DFT results

crystal, case, functional, remark, result
"germanium-doped tetragonal-phase ZrO₂ (P42/nmc), doping level 6.25% of cation sites", "coherent with the (001) plane of the polar phase at -3% biaxial strain, in its own most stable orientation, one SQS supercell (Zr₃₀Ge₂O₆₄)", r2SCAN+rVV10, -, "crystal volume per cation-sublattice site 33.08 Å3; average in-plane stress (positive = tensile, negative = compressive) -6.6 GPa"
wurtzite GaN with 33.3% La on the cation sublattice, "(0001) film, biaxial strain ε = -1%, one quasi-random cation arrangement in a Ga₃₂La₁₆N₄₈ cell", r2SCAN+rVV10, -, "crystal volume per cation-sublattice site 27.84 Å3; c/a 1.640; average internal cell parameter u, in units of c 0.3759; average in-plane stress (positive = tensile, negative = compressive) -1.9 GPa"
Nb-substituted orthorhombic Pca2_1 Hf₀.₅Zr₀.₅O₂ (Nb on 12.5% of cation sites) compensated by vacancies on 3.12% of cation sites, "zero pressure, single Zr₁₄Hf₁₃Nb₄O₆₄ SQS realization, uniform (no nucleation or domain walls) switching via Pbcm with through-plane O displacement past the cations", r2SCAN+rVV10, -, transition-state cell volume normalised by the number of cation sites 32.50 Å3; calculated energy gap (at the transition state) 3.5 eV
"tetragonal (P42/nmc) phase of Hf₀.₅Zr₀.₅O₂ doped with Al on 12.5% of cation sites, with 3.12% of the O sites vacant for charge compensation", "coherent with the (111) plane of the polar phase at -2% biaxial strain, in its own most stable orientation, one SQS supercell (Hf₁₄Zr₁₄Al₄O₆₂)", r2SCAN+rVV10, "the tetragonal cell is distorted, and is tetragonal only on average", "crystal volume per cation-sublattice site 32.47 Å3; average in-plane stress (positive = tensile, negative = compressive) -2.9 GPa"
silicon-doped wurtzite AlN (6.25% of the cation sites) with 2.08% compensating cation vacancies, "stress-free, one Al₄₄Si₃N₄₈ SQS, homogeneous ferroelectric reversal along the path through the layered-hexagonal nonpolar reference", r2SCAN+rVV10, -, transition-state cell volume normalised by the number of cation sites 19.35 Å3; transition-state c/a ratio 1.294; calculated energy gap (at the transition state) 3.6 eV
wurtzite AlN with Ca on 12.5% of the cation sites and Si on 12.5% of the cation sites, "stress-free, one quasi-random Al36Ca6Si6N48 cell", r2SCAN+rVV10, -, "crystal volume per cation-sublattice site 21.89 Å3; c/a 1.595; average internal cell parameter u, in units of c 0.3829"
wurtzite AlN with 16.7% B on the cation sublattice, "(0001) layer under equibiaxial strain of -1%, one Al₄₀B₈N₄₈ special quasi-random cell, domain-wall-free polarity inversion through the h-BN-like layered structure", r2SCAN+rVV10, -, transition-state cell volume normalised by the number of cation sites 18.96 Å3; transition-state c/a ratio 1.641; calculated energy gap (at the transition state) 3.8 eV
Ti-doped polar orthorhombic Hf₀.₅Zr₀.₅O₂ (Pca2₁) with Ti on 6.25% of cation sites, "(001) film, biaxial strain ε = +2%, one quasi-random cation arrangement in a Hf₁₅Zr₁₅Ti₂O₆₄ cell", r2SCAN+rVV10, -, "crystal volume per cation-sublattice site 34.23 Å3; average polar anion displacement relative to the fluorite structure 0.244 angstrom; average in-plane stress (positive = tensile, negative = compressive) 7.3 GPa"
ZrO₂:Zn (3.12 cat%) in the monoclinic P21/c phase with compensating V_O on 1.56% of sites, "coherent with the (001) plane of the polar phase at 0% biaxial strain, in its own most stable orientation, one SQS supercell (Zr₃₁ZnO₆₃)", r2SCAN+rVV10, -, "crystal volume per cation-sublattice site 34.75 Å3; average in-plane stress (positive = tensile, negative = compressive) -0.8 GPa"
rock salt-type Al₀.₇₅Sc₀.₂₅N:Ga (33.3% of cations), "fully relaxed Al₂₀Ga₁₆Sc₁₂N₄₈ supercell, one special quasi-random structure", r2SCAN+rVV10, -, crystal volume per cation-sublattice site 18.84 Å3
antipolar orthorhombic Pbca HfO₂, "pinned to the (111) surface mesh of the polar phase at -1% biaxial strain, own lowest-energy film orientation", r2SCAN+rVV10, -, "crystal volume per cation-sublattice site 32.57 Å3; average in-plane stress (positive = tensile, negative = compressive) -3.5 GPa"
"tetragonal (P42/nmc) phase of Hf₀.₅Zr₀.₅O₂ doped with Dy on 18.8% of cation sites, with 4.69% of the O sites vacant for charge compensation", "fully relaxed Hf₁₃Zr₁₃Dy₆O₆₁ supercell, one special quasi-random structure", r2SCAN+rVV10, "the tetragonal cell is distorted, and is tetragonal only on average; nearer to cubic than to tetragonal", crystal volume per cation-sublattice site 33.89 Å3
wurtzite GaN with 16.7% La on the cation sublattice, "(0001) layer under equibiaxial strain of 0%, one Ga₄₀La₈N₄₈ special quasi-random cell, domain-wall-free polarity inversion through the h-BN-like layered structure", r2SCAN+rVV10, -, transition-state cell volume normalised by the number of cation sites 26.09 Å3; transition-state c/a ratio 1.657; calculated energy gap (at the transition state) 1.3 eV
wurtzite GaN with 4.17% Nd on the cation sublattice, "zero external stress, single Ga₄₆Nd₂N₄₈ SQS cell, lowest-lying free (unconstrained) switching path found, 48-f.u. cell", r2SCAN+rVV10, 4f levels left out, transition-state cell volume normalised by the number of cation sites 23.79 Å3; transition-state c/a ratio 1.646; calculated energy gap (at the transition state) 2.1 eV
zinc blende GaN with Sr on 8.33% of the cation sites and Ti on 8.33% of the cation sites, "stress-free, one quasi-random Ga40Sr4Ti4N48 cell", r2SCAN+rVV10, -, crystal volume per cation-sublattice site 24.01 Å3
"P42/nmc HfO₂ containing 3.12 cation% Al, 3.12 cation% Sc and compensating vacancies on 1.56% of O sites", "fully relaxed Hf₃₀AlScO₆₃ supercell, one special quasi-random structure", r2SCAN+rVV10, "the tetragonal cell is distorted, and is tetragonal only on average", crystal volume per cation-sublattice site 33.08 Å3